PBEsol predicts that MnWFeB2 (space group Cmmm) has a mean atomic volume of 9 A^3/atom.
MS-B86bl predicts that Hf4P5 (space group I4/m) has a mean atomic volume of 19 A^3/atom.
PBEsol gives PdNiGe (space group P21/m) a mean atomic volume of 13 A^3/atom.
r2SCAN+rVV10 gives CaGa2SiN4 (space group I-42m) a mean atomic volume of 12 A^3/atom.
LDA gives Ga2BiSb (space group P-4m2) a mean atomic volume of 30 A^3/atom.
LDA predicts that Tl2MnBr4Cl2 (space group I4/mmm) has a mean atomic volume of 25 A^3/atom.
PBEsol predicts that Ba4Li3AgCu4As8 (space group I-42m) has a mean atomic volume of 20 A^3/atom.
MACE-MPA-0 (machine-learned potential) gives HfTi2Co2Li3 (space group Ama2) a mean atomic volume of 16 A^3/atom.
PBEsol predicts that LiCa2Y3S6 (space group C2/m) has a mean atomic volume of 21 A^3/atom.
r2SCAN+D3(BJ) predicts that NbSn2PtTe8 (space group P2/m) has a mean atomic volume of 30 A^3/atom.
HSE06 gives Cd2Zn3Se5 (space group R3m) a mean atomic volume of 25 A^3/atom.
r2SCAN gives CaMgIn (space group Pnma) a mean atomic volume of 28 A^3/atom.
rVV10 gives SbSe2 (space group P-3m1) (remark: doubtful: it relaxed to a cell whose proportions differ from the given one's by over 8%) a mean atomic volume of 27 A^3/atom.
PBEsol gives Cs2CuAuI6 (space group I4/mmm) a mean atomic volume of 38 A^3/atom.
r2SCAN gives Sn2GeSiO8 (space group Imm2) a mean atomic volume of 10 A^3/atom.
r2SCAN predicts that W2Co3Cu2Ni (space group C2) has a mean atomic volume of 12 A^3/atom.